Simulation summary

Zr2HfC (P63/mmc) by GGA-PBEsol -> electrical resistivity at 300 K 27.2 uOhm cm
hcp Zr by r²SCAN -> electrical resistivity at 300 K 42.0 uOhm cm [experiment: resistivity = 40 μΩ cm (hexagonal, 273 K)]
Sc3In (Pm-3m) by GGA-PBEsol -> electrical resistivity at 300 K 73.8 uOhm cm
NbH2 (Fm-3m), on the lattice of VH2 by GGA-PBEsol -> electrical resistivity at 300 K 6.2 uOhm cm